{"formula": "Al2NaLiS4", "sg": "I-4", "xc": "DSH", "computed smallest direct gap [eV]": 5.903}
{"formula": "B3 BeSe", "case": "ε_biax = -0.5% in the (001) plane", "experimental value": "unstrained BeSe (zincblende, F-43m): smallest direct gap = 5.5 eV (direct gap at zone centre)", "xc": "HSE", "computed smallest direct gap [eV]": 5.431}
{"formula": "CaBa4Te5", "sg": "R-3m", "xc": "sX-LDA", "computed smallest direct gap [eV]": 2.389}
{"formula": "Hg4Mg3S5Se2", "sg": "R3m", "xc": "HSEsol", "computed smallest direct gap [eV]": 1.052, "hole mass (harmonic mean over directions) [m_e]": 0.324}